Simulation summary

Ca2 Ir1 Ni1 O6 (C2/m), Pt substitutional on Ir, substituted fraction x = 1/4; DFT (r2SCAN) (remark: doubtful); net spin moment of the cell 15.07 μB
I10 Ru1 Y6 (P-1), neutral native I interstitial, simulation box of 34 atoms; DFT (r2SCAN) (remark: doubtful: the cell isn't fully relaxed); net spin moment of the cell 1 μB; largest spin moment on one atom 0.205 μB
Cs2 Ge1 I4 (I4/mmm), neutral missing Ge atom, simulation box of 35 atoms; DFT-PBEsol (remark: doubtful); net spin moment of the cell 0.316 μB; largest spin moment on one atom 0.017 μB
cotunnite (PbCl2) (Pnma), Ga substitutional on Pb, substituted fraction x = 1/8; TASK; net spin moment of the cell 1 μB; largest spin moment on one atom 0.420 μB
O4 V1 Y1 (I41/amd), Zn substitutional on vanadium, substituted fraction x = 1/8; DFT-PBEsol; net spin moment of the cell 3 μB; largest spin moment on one atom 0.518 μB
ordered GaP0.375As0.625 (R3m), neutral missing As atom (site 1 of 5), simulation box of 48 atoms; DFT (r2SCAN) (remark: doubtful); net spin moment of the cell 1 μB; largest spin moment on one atom 0.118 μB
Ca1 La2 O6 Ru1 (P21/c), Ag substitutional on Ca, substituted fraction x = 1/4; DFT (r2SCAN); net spin moment of the cell 9 μB; largest spin moment on one atom 1.496 μB
Al2 Cd1 O6 Sn1 (R3), neutral antisite Cd on the Al sublattice (site 1 of 2), simulation box of 40 atoms; mBEEF; net spin moment of the cell 1 μB; largest spin moment on one atom 0.122 μB
ordered GaAs0.6Sb0.4 (Cm), neutral missing Sb atom, simulation box of 30 atoms; DFT (LDA) (remark: doubtful); net spin moment of the cell 0.000 μB; largest spin moment on one atom 0.000 μB
CuMoO4-III, Li substitutional on Mo, substituted fraction x = 1/4; r2SCAN+rVV10 (remark: not the ground state); net spin moment of the cell 3 μB; largest spin moment on one atom 0.989 μB
Mo1 Te8 V1 W2 (P3m1), Sb substitutional on Te (site 3 of 8), substituted fraction x = 1/24; DFT (r2SCAN); net spin moment of the cell 4 μB; largest spin moment on one atom 1.430 μB
Al1 Ir1 Ru1 Zr1 (F-43m), neutral antisite Zr on the Ru sublattice, simulation box of 32 atoms; DFT (r2SCAN) (remark: doubtful: the moment doesn't fit the electron count, so bands are partly filled on this k-mesh); net spin moment of the cell 2.223 μB; largest spin moment on one atom 0.916 μB